Computed values

Zr6CoS2 [Pnnm] by DFT (r2SCAN) → mean Bader basin volume (Zr) 17.9 Å³, mean Bader basin volume (Co) 21.3 Å³, mean Bader basin volume (S) 21.0 Å³
RaVSi2O7 [No. 139] by r²SCAN+U → mean Bader basin volume (Ra) 27.6 Å³, mean Bader basin volume (V) 7.7 Å³, mean Bader basin volume (Si) 2.7 Å³, mean Bader basin volume (O) 15.1 Å³
K2CaMgH6 [No. 225] by DFT (r2SCAN) → mean Bader basin volume (K) 20.9 Å³, mean Bader basin volume (Ca) 14.1 Å³, mean Bader basin volume (Mg) 6.0 Å³, mean Bader basin volume (H) 14.6 Å³
ScSi2 [No. 12] by DFT (r2SCAN) → mean Bader basin volume (Sc) 11.6 Å³, mean Bader basin volume (Si) 20.4 Å³